Computed values

a-InGaZnO₄ at a low density of 4.75 g/cm³, Ga atom (neighbours O at 1.81, 1.84 and 1.84 Å; H at 1.65 Å; nearest metal In at 2.97 Å; 1.65 Å from the defect) at an O vacancy holding one H (charge +1; as H on metal; the missing O was bonded to 1 Ga and 3 Zn; nearest metals Ga at 1.7 Å, Zn at 2.0 Å, Zn at 2.3 Å, Zn at 2.6 Å and Ga at 3.8 Å) | HSE06 ΔSCF on r2SCAN geometries (remark: not checked against measurements; a learned potential made the glass; without the cell's charged background, about 0.2 eV higher per unit of positive charge) | Ga 2p chemical shift in binding energy, referenced to the average of all Ga sites in the defect-free film 0.40 eV